ZrTe (P-6m2, hexagonal), Na on the Zr site (NaZr), 1 out of 18 by HSE06 -> ΔE_sub 1.64 eV
hexagonal Ga2S3 (P61, hexagonal), Mn on the Ga site (MnGa) (site 1 of 2), 1 out of 12 by PBEsol -> net magnetic moment of the simulation cell (spin only) 4 μ_B, maximum local spin moment 3.481 μ_B
KAuCl2 (C2/m, monoclinic), (100) facet, 16.3 Å thin film by PBEsol (remark: doubtful) -> separation of the film's two opposite outermost atomic planes 14.08 Å
Ba5GaSi2 (I4/mcm, tetragonal) by vdW-DF3-opt2 -> N(E) within ~0.4 eV of E_F 0.937 states/eV per atom